DFT results

- AuCuSn$_2$ (space group P$\bar{3}$m1, no. 164): DFT-LDA (remark: doubtful: it includes the strain energy of another functional's geometry) formation enthalpy -0.06 eV/atom
- AuAg4 (space group I4/mmm): EAM (force field) elastic tensor component C$_{44}$ 47.12 GPa, ν (Hill average) 0.368, longitudinal sound velocity v$_l$ (polycrystalline) 3.514 km/s, transverse sound velocity v$_t$ of the polycrystalline aggregate 1.608 km/s, Debye temperature Θ$_D$ from the average sound velocity 210.0 K
- Ti$_2$TaGe$_2$ (space group P4/mbm, no. 127): DFT (PBEsol) DOS within ~0.4 eV of E$_F$ 0.489 states/eV per atom
- YNiCuSi$_2$ (space group I$\bar{4}$m2, no. 119): r2SCAN meta-GGA DOS within ~0.2 eV of E$_F$ 0.366 states/eV per atom
- Ca$_2$MnN$_3$(001) surface (space group P$\bar{1}$, no. 2), 17.3 Å thick film: r2SCAN meta-GGA calculated band gap E$_g$ 0.00 eV
- LaAuO(101) surface (space group P4/nmm, no. 129), 14.1 Å thick film: DFT (PBEsol) calculated minimum direct band gap 0.672 eV
- EuHg (space group Pm-3m), (110) surface, 8.1 Å film: r2SCAN meta-GGA spin polarisation of the electronic states near the Fermi level 22.97 %, maximum atom-resolved spin moment 7.038 Bohr magnetons
- Tl$_2$PdBr$_4$ (space group P4/mmm, no. 123), neutral antisite Tl on the Pd sublattice (Tl$_{Pd}$), simulation box of 28 atoms: r²SCAN+rVV10 cell spin magnetic moment 0.999 Bohr magnetons, maximum atom-resolved spin moment 0.203 Bohr magnetons
- Rb5H3Cl2 (space group C2/m), (010) surface, 6.5 Å film: DFT (PBEsol) (remark: doubtful: the cells may differ in a second way, such as a distortion that only some of them made, so their differences needn't come from the stated change) surface energy per unit area 0.24 J/m^2
- LaTl$_5$S$_4$(110) surface (space group C2/m, no. 12), 8.1 Å thick film: DFT (PBEsol) surface energy per unit area 0.40 J/m^2
- ScZr$_2$Co, film, in (100) orientation,, thickness ≈ 9 Å, indices referred to the ordered cell, Ir substituted for the outermost Co: r2SCAN meta-GGA DOS within ~0.2 eV of E$_F$ 1.092 states/eV per atom, maximum atom-resolved spin moment 0.138 Bohr magnetons
- Li2CrO2F (space group P-3m1), neutral O interstitial, 24-atom cell, from the pure elements: DFT (PBEsol) (remark: not the ground state) formation energy 2.26 eV
- ZrPdGe (space group P2$_1$/m, no. 11), neutral antisite Pd on the Zr sublattice (Pd$_{Zr}$) (next to 5 Ge, 6 Pd and 4 Zr), relative to the pure elements, supercell of 36 atoms: r²SCAN+SOC (remark: doubtful: it includes the strain energy of another functional's geometry) formation energy 2.24 eV
- NiSn$_3$(10$\bar{1}$0) surface (space group P6$_3$/m, no. 176), 12.2 Å thick film: BLYP E$_{vac}$ − E$_F$ 3.88 eV
- Hg$_2$Zn$_2$STe$_3$ (space group Cm, no. 8), substitutional Sb on the Zn site (Sb$_{Zn}$) (next to 4 Te), 1 out of 8: r2SCAN meta-GGA substitution energy E$_{sub}$ 2.69 eV
- Pd$_6$Ag$_7$Hg (space group C2, no. 5): BEEF-vdW DOS within ~0.4 eV of E$_F$ 0.402 states/eV per atom
- La$_5$Ag$_3$(110) surface (space group P4/mmm, no. 123), 10.6 Å thick film: r2SCAN meta-GGA calculated band gap E$_g$ 0.00 eV
- Ag$_2$FeGeSe$_4$ (space group Pmn2$_1$, no. 31): r2SCAN meta-GGA maximum atom-resolved spin moment 3.282 Bohr magnetons
- Cd4ZnSe5 (space group R3m), (11-20) surface, 4.2 Å film: DFT-LDA valence band maximum below the vacuum level 5.93 eV
- AgCu$_2$GaS$_4$ (space group Pmn2$_1$, no. 31), neutral antisite Ag on the Ga sublattice (Ag$_{Ga}$), relative to the pure elements, supercell of 32 atoms: r2SCAN meta-GGA formation energy 2.70 eV
- LaPt$_4$CuAlGa (space group P2/m, no. 10): PET-OMat-S (machine-learned potential) isotropic shear modulus μ (Hill approximation) 37.26 GPa, modulus of elasticity (Hill average) 102.0 GPa, highest zone-center phonon frequency of the computed cell 305.5 cm-1, energy relative to the composition-weighted average of LaPt$_4$CuAl$_2$ and LaPt$_4$CuGa$_2$ in their R$\bar{3}$m forms -0.927 meV per atom, ν (Hill average) 0.368, longitudinal sound velocity v$_l$ (polycrystalline) 3.761 km/s
- MgMnCu$_2$S$_4$(100) surface (space group I$\bar{4}$2m, no. 121), 10.6 Å thick film: r2SCAN meta-GGA calculated band gap E$_g$ 0.00 eV
- Ti$_4$Nb$_3$N$_7$ (space group C2/m, no. 12), neutral vacancy on the Nb sublattice (V$_{Nb}$) (site 2 of 2), relative to the pure elements, supercell of 42 atoms: HSE06 hybrid DFT (remark: doubtful: it includes the strain energy of another functional's geometry) formation energy 1.24 eV
- La$_2$AlSi (space group Pmc2$_1$, no. 26), substitutional Ge on the Si site (Ge$_{Si}$), 1 out of 8: r2SCAN meta-GGA substitution energy E$_{sub}$ -0.33 eV